compound	symmetry	case	theory	remark	result
monoclinic AlIn2As3	No. 4	Pb_Al, 1/4 substitution	r²SCAN+rVV10	-	computed gap between the highest occupied and lowest unoccupied levels 0.000 eV
rhombohedral BiRh3Mg3	No. 166	Ge_Bi, 1/4 substitution	HISS	-	DOS within ~0.4 eV of EF 0.270 states/eV per atom
rhombohedral ZnCaAsCl	No. 166	-	rVV10	-	elastic stiffness constant C13 20.75 GPa; elastic stiffness constant C33 36.80 GPa; elastic stiffness constant C44 16.60 GPa; Poisson's ratio (Voigt–Reuss–Hill average) 0.256
Cu (copper)	-	-	TM	-	DOS within ~0.4 eV of EF 0.302 states/eV per atom
orthorhombic Al4InP2As3	No. 44	Mg_Al (site 1 of 4), 1/12 substitution	r2SCAN	-	cell length a 4.002 angstrom; lattice constant b 4.026 angstrom; c 28.73 angstrom; average distance from the dopant site to its 4 nearest neighbors 2.545 angstrom; change in average atomic volume 1.060 %
monoclinic ordered CdS0.6Te0.4	No. 8	Sb_Te, 1/6 substitution	PBEsol	doubtful: the moment doesn't fit the electron count, so bands are partly filled on this k-mesh	total spin magnetic moment of the cell 0.663 μ_B; highest spin magnetic moment among all atomic sites 0.157 μ_B
La5Ag2Sb	I4/mcm	Cu substituting for Ag, 1 in 8	PBEsol	-	DOS within ~0.4 eV of EF 1.303 states/eV per atom
monoclinic PdSeO3 (palladium selenite)	No. 12	2D sheet, 1-layer	r²SCAN+rVV10	-	E_vac − E_CBM 4.38 eV
monoclinic Co4Zr3Ge4	No. 12	Fe_Co, 1/12 substitution	r2SCAN	-	substitution energy E_sub -0.33 eV
(100) tetragonal SnMg2SiAs4 surface	No. 82	12.0-Å-thick slab	LDA	-	computed VBM–CBM gap 0.90 eV
Sr3GeO	Pnma	(001) surface, 14.1 Å film	PBEsol	-	E_vac − E_CBM 1.81 eV
HfRhPtIn	I-4m2	(100) surface, 8.4 Å film	r²SCAN+SOC	-	DOS within ~0.2 eV of EF 0.580 states/eV per atom
(100) monoclinic NiNb2Ge2 surface	No. 12	8.6-Å-thick slab	HSE06	-	work function 4.28 eV
rhombohedral AuYO2	No. 166	-	HSE06	-	computed smallest direct gap 3.617 eV; directional harmonic mean hole mass ⟨1/mh*⟩⁻¹ 0.562 m₀
(001) orthorhombic Ga2CuBa surface	No. 63	3.5-Å-thick slab	PBEsol	-	work function 3.70 eV
tetragonal Ni3Pd3PtFe	No. 115	Ni_Pt (q = 0), 32-atom host supercell, chemical potentials taken from the elemental phases	r2SCAN	-	formation enthalpy 0.35 eV
(110) cubic GaCuNiRh surface	No. 216	4.1-Å-thick slab	HSE06	-	computed VBM–CBM gap 0.00 eV
monoclinic Al2Cu4Sr3	No. 12	-	HISS	-	computed VBM–CBM gap 0.00 eV
trigonal InGeTe3	No. 162	2D sheet, 1-layer	r2SCAN	doubtful	directional harmonic mean hole mass ⟨1/mh*⟩⁻¹ 0.276 m₀
(110) tetragonal Bi4Rh surface	No. 125	19.9-Å-thick slab	HSE06	-	work function 3.98 eV
UReB4	Cmmm	(010) surface, 4.6 Å film	MS1	-	DOS within ~0.2 eV of EF 0.745 states/eV per atom
trigonal Pt2VS6	No. 164	Cr_V, 1/4 substitution	MACE-MPA-0 (machine-learned potential)	doubtful: it includes the strain energy of another functional's geometry	substitution energy E_sub 0.69 eV
(11-20) rhombohedral NbTa2VC4 surface	No. 166	4.6-Å-thick slab	r2SCAN	-	surface energy σ 3.49 J m-2
trigonal Nb6CN2	No. 149	O_N (site 2 of 2), 1/6 substitution	OFR2	-	DOS within ~0.4 eV of EF 0.369 states/eV per atom